missing O atom with 2 H atoms added, near the boundary of amorphous Al2O3 on amorphous InGa3Zn2O8, 1.1 Å into the amorphous InGa3Zn2O8 from interface 1; HISS (remark: one site in one model; shallow levels aren't counted; the passivant doesn't stay bonded at the defect; includes a wider rearrangement of the stack); stable charge with the Fermi level at the VBM of amorphous InGa3Zn2O8 4 e; stable charge with the Fermi level at the CBM of amorphous InGa3Zn2O8 2 e